The (111) surface of NiSi2 [Fm-3m] (9.4 Å film) was studied in GGA-PBE, where its surface energy σ equals 1.00 J/m².